- tetragonal CuMg₂InSe₄ (space group I4̄2m): HSE06 with spin-orbit coupling linear-in-k spin-splitting parameter of the conduction band edge from HSE06 0.00 eV Å, Rashba contribution to the spin texture at the conduction band edge (HSE06) 0.00 %, ΔE_valley (VBM, HSE06) 0.000 meV, offset of the smallest direct gap above the band gap from the HSE06 hybrid functional with spin-orbit interaction 0.00 eV